DFT results

* CH3O adsorbed on Ru(10-15) precovered with 1.2 dmpd per nm², 1.69 nm² cell, dmpd: 2,4-dimethylpentadienyl: r2SCAN+rVV10//rev-vdW-DF2 (remark: the same calculation in rev-vdW-DF2 missed its lab check on clean surfaces; the clean surface's cell may differ in width) shift in adsorption energy vs. the clean surface (positive if weaker) 0.13 eV